oxygen adsorbed on a single atomic layer of platinum over palladium on zinc (0001) subjected to +4% strain by the mean of r2SCAN and BEEF-vdW → E$_{ad}$ of O at 1/4 ML coverage -0.96 eV, surface–subsurface layer swap energy with adsorbed O -0.042 eV per atom
oxygen on a monolayer of Ni on Co on Ni(111) at +1.5% strain by the mean of r2SCAN and BEEF-vdW → E$_{ad}$ of O at 1/4 ML coverage -2.21 eV, differential adsorption energy of oxygen on going from 1/4 to 1/2 monolayer -1.34 eV, energy of adsorption of additional oxygen from 1/2 up to 1 monolayer coverage 0.09 eV, work-function change Δφ at 1/4 monolayer 0.97 eV, surface-normal vibrational wavenumber of O at 1/4 ML 480 cm^-1, surface–subsurface layer swap energy with adsorbed O -0.056 eV per atom
oxygen adlayer on a Re(0001) slab strained by -1% by r2SCAN (VASP, free layers: 3, k points: 12, layers: 6, spin orbit: False) → E$_{ad}$ of O at 1/4 ML coverage -3.73 eV, surface-normal vibrational wavenumber of O at 1/4 ML 562 cm^-1
oxygen adlayer on a Pd(111) slab strained by -2% by r2SCAN (our DFT code, four layers) → E$_{ad}$ of O at 1/4 ML coverage -1.43 eV, work-function change Δφ at 1/4 monolayer 0.52 eV
oxygen on a monolayer of Os on Rh on Os(0001) at +4% strain by HSE06 (our DFT code, free layers: 2, k points: 12, layers: 4) → E$_{ad}$ of O at 1/4 ML coverage -3.34 eV, work-function change Δφ at 1/4 monolayer -0.08 eV
oxygen on Ta(110) at -2% strain by HSE06 (our DFT code, free layers: 2, k points: 12, layers: 4, vacuum ang: 20) → E$_{ad}$ of O at 1/4 ML coverage -5.06 eV, work-function change Δφ at 1/4 monolayer -0.52 eV
oxygen adlayer on an Ir(111) slab strained by -2% by the mean of r2SCAN and BEEF-vdW → E$_{ad}$ of O at 1/4 ML coverage -1.48 eV, differential adsorption energy of oxygen on going from 1/4 to 1/2 monolayer -1.17 eV, energy of adsorption of additional oxygen from 1/2 up to 1 monolayer coverage 0.02 eV, work-function change Δφ at 1/4 monolayer 0.30 eV, surface-normal vibrational wavenumber of O at 1/4 ML 507 cm^-1, surface–subsurface layer swap energy with adsorbed O 0.00 eV per atom
oxygen on a monolayer of Tc on Rh(111) at +5% strain by the mean of r2SCAN and BEEF-vdW → E$_{ad}$ of O at 1/4 ML coverage -4.00 eV, differential adsorption energy of oxygen on going from 1/4 to 1/2 monolayer -3.61 eV, surface–subsurface layer swap energy with adsorbed O 0.33 eV per atom
chemisorbed oxygen on Rh/Al(111) capped with one monolayer of Al (+2% strain) by r2SCAN (VASP, free layers: 4, k points: 16, layers: 7) → E$_{ad}$ of O at 1/4 ML coverage -4.59 eV, work-function change Δφ at 1/4 monolayer 0.14 eV
O-covered Pt monolayer on Pt/Pd(111) under a strain of +1% by BEEF-vdW (VASP) → E$_{ad}$ of O at 1/4 ML coverage -0.99 eV, surface-normal vibrational wavenumber of O at 1/4 ML 435 cm^-1
chemisorbed oxygen on Cu/Ni(111) capped with one monolayer of Ni (+1% strain) by r2SCAN (our DFT code, four layers) → E$_{ad}$ of O at 1/4 ML coverage -2.97 eV, differential adsorption energy of oxygen on going from 1/4 to 1/2 monolayer -1.75 eV
atomic oxygen on the Rh monolayer supported on Ag(111) at a strain of +1% by the mean of r2SCAN and BEEF-vdW → E$_{ad}$ of O at 1/4 ML coverage -3.09 eV, differential adsorption energy of oxygen on going from 1/4 to 1/2 monolayer -2.30 eV, surface–subsurface layer swap energy with adsorbed O 0.82 eV per atom
atomic oxygen on the Rh monolayer supported on Cu(111) at a strain of +6% by the mean of r2SCAN and BEEF-vdW → E$_{ad}$ of O at 1/4 ML coverage -2.29 eV, surface-normal vibrational wavenumber of O at 1/4 ML 503 cm^-1, surface–subsurface layer swap energy with adsorbed O 0.086 eV per atom
oxygen adsorbed on a single atomic layer of molybdenum over rhodium on osmium (0001) by r2SCAN (VASP, free layers: 2, k points: 12, layers: 4) → E$_{ad}$ of O at 1/4 ML coverage -4.32 eV, differential adsorption energy of oxygen on going from 1/4 to 1/2 monolayer -4.23 eV, energy of adsorption of additional oxygen from 1/2 up to 1 monolayer coverage -3.80 eV
oxygen adlayer on a Pt(111) slab strained by +1% by HSE06 (VASP, free layers: 2, k points: 12, layers: 4) → E$_{ad}$ of O at 1/4 ML coverage -1.31 eV, work-function change Δφ at 1/4 monolayer 0.27 eV
O/Mo(110) adsorption system by the mean of r2SCAN and BEEF-vdW → E$_{ad}$ of O at 1/4 ML coverage -4.27 eV, differential adsorption energy of oxygen on going from 1/4 to 1/2 monolayer -3.96 eV, energy of adsorption of additional oxygen from 1/2 up to 1 monolayer coverage -3.42 eV, work-function change Δφ at 1/4 monolayer 0.05 eV, surface-normal vibrational wavenumber of O at 1/4 ML 478 cm^-1, surface–subsurface layer swap energy with adsorbed O 0.00 eV per atom
oxygen on a monolayer of Os on Au(111) at -3% strain by HSE06 (our DFT code) → E$_{ad}$ of O at 1/4 ML coverage -3.83 eV, work-function change Δφ at 1/4 monolayer -0.53 eV
oxygen on Sc(0001) at -2% strain by PET-MAD (a learned potential) → E$_{ad}$ of O at 1/4 ML coverage -7.54 eV, differential adsorption energy of oxygen on going from 1/4 to 1/2 monolayer -7.17 eV, energy of adsorption of additional oxygen from 1/2 up to 1 monolayer coverage -7.17 eV, surface-normal vibrational wavenumber of O at 1/4 ML 408 cm^-1
oxygen on Ti(0001) by r2SCAN (VASP, free layers: 2, k points: 12, layers: 4) → E$_{ad}$ of O at 1/4 ML coverage -6.36 eV, differential adsorption energy of oxygen on going from 1/4 to 1/2 monolayer -6.05 eV
oxygen on Ni(111) by the mean of r2SCAN and BEEF-vdW → E$_{ad}$ of O at 1/4 ML coverage -2.38 eV, differential adsorption energy of oxygen on going from 1/4 to 1/2 monolayer -1.38 eV, energy of adsorption of additional oxygen from 1/2 up to 1 monolayer coverage 0.18 eV, work-function change Δφ at 1/4 monolayer 0.91 eV, surface-normal vibrational wavenumber of O at 1/4 ML 510 cm^-1, surface–subsurface layer swap energy with adsorbed O 0.00 eV per atom